DFT results

Ni₃Al₂Se₆ (P3̄m1, no. 164); r2SCAN+rVV10; heat of formation: -0.64 eV atom⁻¹